Simulation summary

Within HSE06, a triply O-backbonded Si dangling bond near the interface of nitrogen-incorporated SiO2 on Si(110) (6.1 Å into the amorphous SiO2 from interface 1) (remark: one site in one model; one charge is only metastable; a lower electronic state wasn't relaxed; a little of the charge lies in the stack's own bands; has a partly filled orbital; this method missed its lab check) is found to have a vertical charge transition level above the Si VBM (charge -1 → 0) of 1.02 eV, an E_relax after vertical transition (-1 → 0) of 1.04 eV and a configuration coordinate displacement ΔQ for the 0/-1 transition of 1.7 amu^½ Å.
interstitial H near the interface of Si4O5N2 on Si(001) (0.4 Å into the Si from interface 2, bonded to 1 Si at charge +1, bonded to 1 Si at charge -1) was studied in HSE06 (remark: one site in one model; this method missed its lab check; includes rebonding), where its vertical charge transition level above the Si VBM (charge 0 → -1) equals 1.35 eV, its E_relax after vertical transition (0 → -1) equals 0.33 eV, its vertical charge transition level above the Si VBM (charge -1 → 0) equals 0.36 eV, its E_relax after vertical transition (-1 → 0) equals 0.66 eV and its configuration coordinate displacement ΔQ for the 0/-1 transition equals 7.6 amu^½ Å.